Calculations on Mo_Si–V_Si defect complex in molybdenum disilicide (MoSi$_{2}$) (I4/mmm) with RPBE (remark: the same calculation in r2SCAN missed its lab check on diffusion in compounds; a lower path may exist; uses lower magnetic states in which it wasn't relaxed; may not be converged with the cell's size) yield an activation enthalpy for diffusion parallel to c, ΔH$_{f}$ + ΔH$_{m}$, at stoichiometry and 300 °C of 8.07 eV.